r2SCAN+rVV10 run on dried amorphous SiO2 substrate with exposed, strained silicon sites and 1.4 × 10¹⁴ free OH groups per cm², F atom (bonded to Hf, and to Si of the surface) of intact adsorbed HfF4, coverage 0.69 per nm² (remark: one small patch, and a learned potential made the glass; the surface is metastable, as it has a lower form; partly dissociated, with a bond stretched by over 18%; at best metastable, as a reacted form is lower) finished: bond length F-Hf = 2.33 Å, bond length F-Si (to the surface) = 1.67 Å, height above the adsorbate-free surface's top heavy atom = -0.1 Å